Compound & System & Method & Remark & Binding energy to a neighboring Ni vacancy (positive = attractive) [eV] \\
\hline
Sn on Ni's site in amorphous Ni55W45 & mean over sites & RPBE on r²SCAN geometries & not checked against measurements; a learned potential made the glass; only 1 site gave a value; sites were chosen for an easy hop of the host's atom & -0.28 \\